Computed values

aqueous cleavage of the Si-N bond of Si(OH)3-NHSiH3 (a cluster model of silicon nitride) by acetic acid, microsolvated by 3 extra waters, 1 mol/L etchant, associative route by r2SCAN-D4/SMD//B3LYP-D4 (remark: this method missed its lab check; ωB97M-V's Si-N barriers are far below those from measured etch rates) → activation free energy at 25 °C (largest rise from the reactants or any earlier minimum) 42.2 kJ/mol, log10 of the pseudo-first-order Eyring rate constant per bond in s⁻¹ at 25 °C and 1 mol/L etchant 5.4
the aqueous cleavage of the Ga-As bond of Ga(OH)2(H2O)-AsH2 (a cluster model of GaAs) by H2SO4, 3 further explicit waters, etchant at 1 mol/L, its parts already together, an alternative to the lowest path found, a path on which the metal first binds the new group by LC-ωPBE-D3(BJ)/SMD//B3LYP-D4 (remark: this method missed its lab check; the vibrations don't confirm a saddle; the metal has fewer neighbors than in many solids, so may react far more easily than its film; the metal may hold too few waters; ωB97M-V's barriers on metals are below measured ones) → activation free energy at 25 °C (largest rise from the reactants or any earlier minimum) 62.4 kJ/mol
H3PO4-aided aqueous reaction of water with the SiCN model cluster Si(CH2SiH3)(OH)2-NHSiH3 that breaks the Si–N bond, microsolvated by 3 extra waters, 1 mol/L etchant, associative route by r2SCAN-D4/SMD//B3LYP-D4 (remark: this method missed its lab check; ωB97M-V's Si-N barriers are far below those from measured etch rates) → activation free energy at 25 °C (largest rise from the reactants or any earlier minimum) 38.7 kJ/mol, log10 of the pseudo-first-order Eyring rate constant per bond in s⁻¹ at 25 °C and 1 mol/L etchant 6.0
reaction in which OH⁻, accompanied by N(CH3)4⁺, splits the Si–N bond of the silicon nitride model fragment Si(NH2)2(OH)-NHSiH3 in an aqueous medium, associative mechanism, not the lowest pathway located, 3 additional explicit waters, preformed etchant complex at 1 mol/L by ωB97M-V/SMD//B3LYP-D4 (remark: this method missed its lab check; ωB97M-V's Si-N barriers are far below those from measured etch rates) → activation free energy at 25 °C (largest rise from the reactants or any earlier minimum) 59.7 kJ/mol
aqueous Si-Si cleavage reaction between H3PO4 and the SiH(SiH3)(OH)-SiH3 cluster model of silicon, reactants plus 3 explicit H2O, etchant conc. 1 M, direct non-adduct route by DLPNO-CCSD(T)/CBS//B3LYP-D4 plus ωB97M-V/SMD solvation (remark: this method missed its lab check) → activation free energy at 25 °C (largest rise from the reactants or any earlier minimum) 122.9 kJ/mol, log10 of the pseudo-first-order Eyring rate constant per bond in s⁻¹ at 25 °C and 1 mol/L etchant -8.7
Si–Cl bond scission in SiCl(OH)2-Cl by F⁻(aq), microsolvated by 3 extra waters, 1 mol/L etchant, associative route by DLPNO-CCSD(T)/CBS//B3LYP-D4 plus ωB97M-V/SMD solvation (remark: this method missed its lab check) → activation free energy at 25 °C (largest rise from the reactants or any earlier minimum) 35.3 kJ/mol, log10 of the pseudo-first-order Eyring rate constant per bond in s⁻¹ at 25 °C and 1 mol/L etchant 6.6
rupture of the Si–N linkage upon H2F3⁻ attack on Si(NH2)3–NHSiH3 (a molecular model of silicon nitride) in aqueous media, microsolvated by 3 extra waters, 1 mol/L etchant, associative route by r2SCAN-D4/SMD//B3LYP-D4 (remark: this method missed its lab check; probably overstates the barrier, as another protonated group would leave first; ωB97M-V's Si-N barriers are far below those from measured etch rates) → activation free energy at 25 °C (largest rise from the reactants or any earlier minimum) 34.6 kJ/mol, log10 of the pseudo-first-order Eyring rate constant per bond in s⁻¹ at 25 °C and 1 mol/L etchant 6.7
reaction of the OH⁻ anion with Si(OH)3–NHBH2 (model compound for SiBN) that cleaves the Si–N linkage in water, microsolvated by 3 extra waters, 1 mol/L etchant, associative route by PBE0-D3(BJ)/SMD//B3LYP-D4 (remark: this method missed its lab check; ωB97M-V's Si-N barriers are far below those from measured etch rates) → activation free energy at 25 °C (largest rise from the reactants or any earlier minimum) 74.8 kJ/mol, log10 of the pseudo-first-order Eyring rate constant per bond in s⁻¹ at 25 °C and 1 mol/L etchant -0.3
aqueous cleavage of the P-O bond of [PH(O)2-OPH(O)2]²⁻ by water, 3 additional explicit water molecules, pure water, associative mechanism by LC-ωPBE-D3(BJ)/SMD//B3LYP-D4 (remark: this method missed its lab check; continuum solvation is poor at so high a charge) → activation free energy at 25 °C (largest rise from the reactants or any earlier minimum) 127.8 kJ/mol, log10 of the per-bond transition state theory rate in s⁻¹ at 25 °C in pure H2O -9.6
the aqueous cleavage of the Zr-O bond of Zr(OH)3-OSi(OH)3 (a cluster model of a silicate of Zr) by HF2⁻, 3 further explicit waters, etchant at 1 mol/L, a path on which the metal first binds the new group by r2SCAN-D4/SMD//B3LYP-D4 (remark: this method missed its lab check; the metal has fewer neighbors than in many solids, so may react far more easily than its film; the metal may hold too few waters; ωB97M-V's barriers on metals are below measured ones; forms with a further bridge, which can be much lower, were left out) → activation free energy at 25 °C (largest rise from the reactants or any earlier minimum) 48.4 kJ/mol, log10 of the pseudo-first-order Eyring rate constant per bond in s⁻¹ at 25 °C and 1 mol/L etchant 4.3
the aqueous cleavage of the Si-N bond of Si(NHSiH3)(OH)2-NHSiH3 (a cluster model of silicon nitride) by water, 3 further explicit waters, in pure water, an alternative to the lowest path found, associative path by ωB97M-V/SMD//B3LYP-D4 (remark: this method missed its lab check; ωB97M-V's Si-N barriers are far below those from measured etch rates) → activation free energy at 25 °C (largest rise from the reactants or any earlier minimum) 95.6 kJ/mol
the aqueous cleavage of the Si-N bond of Si(NH2)3-N(CH3)SiH3 (a cluster model of SiCN) by acid hydrolysis with H3O⁺, 3 further explicit waters, etchant at 1 mol/L, a second alternative to the lowest path found, associative path by r2SCAN-D4/SMD//B3LYP-D4 (remark: this method missed its lab check; ωB97M-V's Si-N barriers are far below those from measured etch rates) → activation free energy at 25 °C (largest rise from the reactants or any earlier minimum) 57.2 kJ/mol